Calculated properties

formula & symmetry & theory & result \\
\hline
AmAl$_2$Si$_2$O$_8$ & P$\bar{3}$c1 & HSE06 & calculated least direct gap 1.98 eV \\
RhCo$_5$ & Cmmm & r2SCAN & mean Bader basin volume (Co) 10.8 Å³; mean Bader basin volume (Rh) 15.1 Å³ \\
(H$_3$O)NO$_3$·2H$_2$O & P2$_1$2$_1$2$_1$ & r²SCAN+rVV10 & mean Bader basin volume (N) 5.4 Å³; mean Bader basin volume (H) 1.5 Å³; mean Bader basin volume (O) 15.9 Å³ \\
NiCa$_3$P$_4$ & Immm & r2SCAN & reflectance (450 nm) 30 %; reflectance (550 nm) 31 %; reflectance (633 nm) 37 %; reflectance (650 nm) 39 % \\